Calculated properties

Task: estimate the DFT (r2SCAN) result for κ-Co₃AlC.
Answer: volume 10 Å³ per atom

Task: estimate the r2SCAN+rVV10 result for AgZrCl₇ (space group No. 2).
Answer: volume 26 Å³ per atom

Q: What does DFT (r2SCAN) give for Mn₃FeGaS₆ (space group No. 156)?
A: The volume is 19 Å³ per atom.

Q: What does DFT (r2SCAN) give for NaMn₂CuAs₂ (space group No. 109)?
A: The volume is 19 Å³ per atom.

Task: estimate the r2SCAN+rVV10 result for Tl₂Cu₃O₄ (space group No. 12).
Answer: volume 15 Å³ per atom

Task: estimate the DFT (r2SCAN) result for Cs₄Ag₂F₁₃ (space group No. 65).
Answer: volume 19 Å³ per atom

Q: What does DFT (r2SCAN) give for Mn5Ni6Cu4Sb5 (space group I-4)?
A: The volume is 14 Å³ per atom.

Task: estimate the DFT (r2SCAN) result for AuRh(CN)₂ (space group No. 65).
Answer: volume 14 Å³ per atom

Task: estimate the DFT (r2SCAN) result for LiScZrO₄ (space group No. 95).
Answer: volume 13 Å³ per atom

Q: What does r2SCAN+rVV10 give for Th₂C₂Br (space group No. 12)?
A: The volume is 21 Å³ per atom.

Task: estimate the r2SCAN+rVV10 result for InSeBr (space group No. 160).
Answer: volume 28 Å³ per atom

Q: What does DFT-PBE give for K₂PdBi₂ (space group No. 63) (non-spin-polarized)?
A: The volume is 38 Å³ per atom.